cubic NbCr2 [Fd-3m], cell parameters taken from VCr2 | GGA-PBEsol (remark: without LO-TO splitting) | top optical phonon: 500 cm⁻¹
monoclinic CoAlSi [P21/m] | GGA-PBEsol (remark: without LO-TO splitting) | top optical phonon: 458 cm⁻¹